F2 O2 Ru1 [P4$_1$2$_1$2, #92] was studied in r2SCAN, where its reflectivity at 450 nm equals 35 %, its reflectivity at 550 nm equals 34 %, its reflectivity at 633 nm equals 30 % and its reflectivity at 650 nm equals 32 %.
Within r²SCAN+rVV10, Ag2 As1 Mg1 Se4 [I$\bar{4}$, #82] is found to have a volume per atom of 26.2 A^3/atom.
Cu1 Ru1 Sc2 [P4/mmm, #123] was studied in r2SCAN, where its real relative permittivity (n² − k²) at 633 nm equals 0.09 and its absorptive part ε$_2$ of the complex permittivity for 633 nm light equals 15.
Within r2SCAN, Cu4 S16 Ti7 [R3m, #160] is found to have a Drude plasma frequency of 0.48 eV, a Fermi velocity v$_F$ (rms) of 1.48 ×10⁵ m/s, a λ × ρ$_0$ of 379 ×10⁻¹⁶ Ω m², a lowest free-carrier plasma energy of 0.42 eV, a Drude plasma energy (maximum over directions) of 0.57 eV and a product of bulk resistivity and mean free path (ρ$_{0λ}$) along the optimal axis of 276 ×10⁻¹⁶ Ω m².
Cs$_2$LiCmI$_6$ [Fm$\bar{3}$m, #225] was studied in r²SCAN+rVV10, where its Cm spin moment magnitude (with SOC) equals 6.64 Bohr magnetons and its total spin moment (SOC included) equals 6.84 μB per formula unit.
Within r²SCAN shifted to the HSE06 gap, barium metavanadate [P$\bar{3}$1m, #162] is found to have a long-wavelength refractive index of 2.31, an ε$_{inf}$ of 5.33, a n at 589 nm of 2.45, a birefringence Δn at long wavelengths of 0.135, a birefringence Δn at 589 nm of 0.184 and an Abbe no. of 12.
MgHgZnF6 [P-31c] was studied in r2SCAN, where its energy separation ΔE to the next valence band equals 0.00 eV.
Within r2SCAN, Ag1 Au4 Cu5 [Pmmm, #47] is found to have a ratio of absorption cross-section to particle volume for a small sphere suspended in water at wavelengths of 400 to 700 nm of 31 μm²/μm³ and a ratio of absorption cross-section to particle volume for a small sphere suspended in water at wavelengths of 700 to 1350 nm of 1.2 μm²/μm³.
hafnium(IV) nitride [R$\bar{3}$m, #166] was studied in r2SCAN, where its number of electrons in occupied 5d states per Hf atom equals 2.0, its normalized first moment of the occupied Hf 5d projected density of states about the VBM equals -4.11 eV, its number of electrons in occupied 2p states per N atom equals 4.2 and its normalized first moment of the occupied N 2p projected density of states about the VBM equals -3.44 eV.
Within r2SCAN, Hf1 N1 Sc2 Zn1 [P4/mmm, #123] is found to have a formation energy from the elements of -1.02 eV/atom.
Ni1 Pb1 Y1 [Pnma, #62] was studied in r2SCAN, where its ρλ product along the least favorable axis equals 27.0 ×10⁻¹⁶ Ω m².
Within r2SCAN, LaMg8Ir4 [I4/mmm] is found to have a width of the hyperbolic frequency range of 0.00 eV and an absorptive part ε$_2$ of the interband dielectric function averaged from 800 to 2500 nm of 37.
Within r2SCAN, Ni3 Rh2 Ti4 [C2/m, #12] is found to have a magnetisation μ$_{0M}$ of 0.095 T and a DOS spin polarization at E$_F$ of 26 %.
Within r2SCAN, Ga1 Ir1 Sc2 [P4/mmm, #123] is found to have a magnitude of C$_Q$(Ga) of 4.27 MHz and a highest Ga NQR frequency of 2.14 MHz.
Within r2SCAN, As1 B1 Nb2 [P6$_3$/mmc, #194] is found to have a C$_{11}$ of 316 GPa, a C$_{12}$ of 118 GPa, a C$_{13}$ of 140 GPa, a C$_{33}$ of 369 GPa and a C$_{44}$ of 190 GPa.
Within r2SCAN, Ni4 Ru1 Zr1 [F$\bar{4}$3m, #216] is found to have a color coordinate L* of 81, an a* coordinate in CIELAB color space of -2, a CIELAB b* of 1 and a C* value in CIELAB color space of 3.